Calculated properties

low-density amorphous InGaZnO4 (5.24 g/cm³), O atom (of a hydroxyl; neighbours Ga at 1.88 Å (which has 4 O), Zn at 1.93 Å (4 O); H at 1.005 Å; 1.0 Å from the defect) at interstitial H (charge +1; as a hydroxyl; nearest metals Ga at 2.5 Å, Zn at 2.5 Å, Zn at 2.9 Å, In at 3.1 Å and In at 3.4 Å), broadened by 1 eV, energy scale aligned to the experimental peak of ZnO by r2SCAN with a full core hole (remark: not checked against measurements; a learned potential made the glass) → O K-edge XANES peak height (absolute cross section, peak 1 of 2) 1.18 Mb, σ_abs at O K-edge peak 2 of 2 1.26 Mb